{"compound": "Ag₄Hf₂S₄SeTe", "space_group": "Cm", "method": "LDA", "remark": "doubtful: it includes the strain energy of another functional's geometry", "mixing enthalpy with respect to C2/m Ag₂HfS₂Se and C2/m Ag₂HfS₂Te [meV/atom]": 7.100}